Simulation summary

monoclinic Cu5Al9TiS20 in C2/m | r²SCAN | median-to-maximum ratio of the plasma frequencies along the three principal axes 0.97 | solar absorptance α_s (flat surface) 72 % | daylight transmittance at a film thickness of 200 nm 10 % | plasmonic quality factor −ε_1/ε_2 at 555 nm 0.00 | reflectance at 555 nm 12 % | 555 nm reflectivity contrast between light polarizations 2 points
trigonal Ag3Cd2In in P-3m1, start: r²SCAN | G0W0 from r2SCAN | G0W0 electron lifetime at 2 eV 19.2 fs | G0W0 electron inelastic mean free path at 2 eV 25.4 nm | hot-hole lifetime at 2 eV (G0W0) 14.5 fs | G0W0 hole inelastic mean free path at 2 eV 18.0 nm | G0W0 electron inelastic mean free path at 5 eV 4.9 nm
hexagonal InS in P63mc | r2SCAN+rVV10 | K_0 31 GPa
Ta4Rh2C in Fd-3m | r²SCAN | average volume per atom 15.0 A^3/atom
hexagonal Cu4Co3AlO8 in P63/mmc | r2SCAN+U with the gap of HSE06, with independent particles | film k at 248 nm 1.64 | Re(ñ) of the film at 248 nm 2.85
monoclinic Ir3Ge2Te in P21/c | r2SCAN+rVV10 | calculated VBM–CBM gap 0.00 eV
InGa18AlN20 in Pmm2, temperature: 300, bands: hse06, carriers: holes, doping: 19 | AMSET (r2SCAN's bands fitted to HSE06's, with spin-orbit coupling) | AMSET thermopower at room temperature for 10¹⁹ cm⁻³ hole doping 228 uV/K | maximum p-type power factor at room temperature from AMSET 5.2 μW/(cm K²) | maximum p-type power factor along the best axis at room temperature from AMSET 12.7 μW/(cm K²) | AMSET peak σS² along the most favorable axis divided by σS² along the least favorable axis at equal p-type doping and 300 K 1000 | peak p-type ZT at room temperature with an assumed lattice thermal conductivity 0.15
monoclinic MoOF3 in Cm | Boltzmann equation in r2SCAN+U+rVV10 | proportion of κ_lat due to intermode phonon tunnelling at room temperature (Boltzmann transport, r²SCAN+U) 7.79 % | mean relative phonon linewidth at room temperature (BTE, r2SCAN+U) 2.55 %
trigonal CaO2 in P3121 | r2SCAN+rVV10 | shear modulus 45 GPa | E 118 GPa
Tb4Mn3GeO14 in R-3m, (11-20) surface | r2SCAN+rVV10 | E_surf 2.01 J m-2
cubic LiCd3 in Pm-3m | r²SCAN | calculated VBM–CBM gap 0.00 eV
Co3Ga3O8 in R-3m | r²SCAN | calculated VBM–CBM gap 0.00 eV
cubic MgZr3 in Pm-3m | r²SCAN | average volume per atom 22.5 A^3/atom
trigonal Cs2PdC2 in P-3m1 | r2SCAN+rVV10 | shear modulus 13 GPa | E 35 GPa
LaGdCuTiO6 in P-1 | r2SCAN+U | minimum optical phonon frequency at q = 0 69 cm^-1
cubic Na2WO4 | r2SCAN+rVV10 | magnetic moment 0.00 μB/atom
KV4O9 in Pc | r2SCAN+U | shear modulus 26 GPa | E 62 GPa
double perovskite Sr2DyTaO6 | r²SCAN | density ρ 7.24 g cm⁻³ | signed distance to the hull of all other phases (positive above) -43 meV/atom
ZnAl2SiN4 in I-42m | r²SCAN | K_0 214 GPa
W5Si3 in I4/mcm | r²SCAN | average volume per atom 14.5 A^3/atom
zincblende MgS, temperature: 300 | HSE | HSE06 κ_ph(300 K) along the crystallographic c axis from the Peierls–Boltzmann equation 42.27 W m⁻¹ K⁻¹
Fe3Al2Si3 in P-1, (10-1) surface, no spin | r²SCAN | E_surf 2.04 J m-2
CuGaGeSiAs2P2 in P1, (1-10) surface | r²SCAN (remark: may be polar) | E_surf 0.88 J m-2
trigonal GeTe2 in P-3m1, (11-20) surface plane | GGA-PBEsol | work function Φ 4.55 eV